* Ga2Al2As3Sb in P3m1: DFT (r2SCAN) B0 68 GPa
* intermetallic ZrSc5Ru8In2 in P2/m: MACE-MPA-0 (machine-learned potential) B0 143 GPa
* MnFeSi2 (manganese iron silicide) in P4/mmm: PET-OMat-S (machine-learned potential) B0 219 GPa
* Ni5Cu7 in Cmmm: DFT (r2SCAN) (remark: doubtful) B0 186 GPa
* MoPt5Cu4 in P4/mmm: PET-OMat-S (machine-learned potential) B0 195 GPa
* KTiTe2 in R3m: PET-OMat-S (machine-learned potential) B0 33 GPa
* intermetallic La6Co2Mn in P-31m: DFT (PBEsol) B0 27 GPa
* In4P2AsSb in Pmm2: DFT (r2SCAN) B0 58 GPa
* intermetallic TiZnSn in P63/mmc, on the lattice of TiZnAl: MACE-MPA-0 (machine-learned potential) B0 190 GPa
* CuAl3P2Te2 in P-4m2: PBEsol+U+SOC B0 70 GPa
* SnGeTe2 in P4/mmm: rVV10 B0 43 GPa
* HfNbGaC (hafnium niobium gallium carbide) in P-6m2, on the lattice of TiNbGaC: DFT (r2SCAN) B0 246 GPa
* HfZrCoSi2 (hafnium zirconium cobalt silicide) in I-4m2: DFT (r2SCAN) B0 142 GPa
* Ca2AgBiSe4 (calcium silver bismuth selenide) in P2/m: PET-MAD-S 1.6 (machine-learned potential) B0 55 GPa
* KCuH3 (potassium copper hydride) in I4/mmm: vdW-DF2 B0 20 GPa
* intermetallic Mo2RhNi in P4/mmm: DFT (r2SCAN) B0 270 GPa